MgCu2-type SrPt₂ was studied in hybrid DFT (HSE06), where its density of states within about 0.2 eV of the Fermi level equals 0.498 states/eV per atom.

Within DFT (r2SCAN), SiGe₈C [R3m] is found to have a density of states within about 0.2 eV of the Fermi level of 0.060 states/eV per atom.

TiTa₂Si₂C₅ [P3m1] was studied in AM05, where its density of states within about 0.2 eV of the Fermi level equals 0.344 states/eV per atom.

NbTi₃Si₄ [Pmm2] was studied in vdW-DF3-opt2, where its density of states within about 0.2 eV of the Fermi level equals 0.508 states/eV per atom.